Simulation summary

Compound & Symmetry & Case & Theory & Remark & Result \\
\hline
Al$_{3}$Ru$_{2}$ & No. 139 & F diffusing interstitially, along the fastest axis, which lies in the (001) plane, F$_{2}$ pressure of 1 bar, dilute-solution approximation, ignoring compound phases & PBEsol + harmonic transition-state theory on rescaled r2SCAN geometries and vibrations & not checked against measurements; the barrier differs much at the rougher settings that chose the path; beyond the dilute limit, so only a formal value & log10 of the permeability in atoms/(m s) (100 °C) 12.3 \\
cobalt (Co) & No. 194 & B diffusing interstitially, FM, fastest axis, in the (001) plane, p_B$_{2}$H$_{6}$ = p_H$_{2}$ = 1 bar, dilute approx., compound phases excluded & PBEsol + harmonic transition-state theory on rescaled RPBE geometries and vibrations & the same calculation in RPBE missed its lab check on diffusivities; beyond the dilute limit, so only a formal value & log10 of the permeability in atoms/(m s) (100 °C) 8.1; log10 of the permeability in atoms/(m s) (400 °C) 17.1; log10 of the permeability in atoms/(m s) (800 °C) 21.3 \\
CoSi & P213 & C migration by the interstitial mechanism, under 1 bar each of CH4 and H2, as if the solution stayed dilute and no compound formed & PBEsol + harmonic transition-state theory on rescaled r2SCAN geometries and vibrations & not checked against measurements & log10 of the permeability in atoms/(m s) (100 °C) -49.5; log10 of the permeability in atoms/(m s) (400 °C) -15.1; log10 of the permeability in atoms/(m s) (800 °C) 1.0 \\
nickel (Ni) & No. 225 & C diffusing interstitially, ferromagnetic, CH$_{4}$ and H$_{2}$ partial pressures of 1 bar each, assuming a dilute solution and no compound formation & RPBE + harmonic transition-state theory & this method missed its lab check on diffusivities & log10 of the permeability in atoms/(m s) (100 °C) -16.0; log10 of the permeability in atoms/(m s) (400 °C) 3.9; log10 of the permeability in atoms/(m s) (800 °C) 13.4 \\